Computed values

free-standing (100) slab of tetragonal (P42/nmc) HfO₂ with 12 cation layers, indexed with a = 3.6 Å, b = 3.6 Å, c = 5.2 Å, no adsorbates | r²SCAN+rVV10 (remark: not checked against measurements; it may have no barrier to the lower form; only metastable) | surface stress fxx (x along the 5.16 Å cell edge, tensile > 0): -2.70 N/m | transverse surface stress (90° to the 5.16 Å cell axis, tensile > 0): 10.12 N/m | unsigned shear surface stress along the cell's 5.16 Å side: 0.04 N/m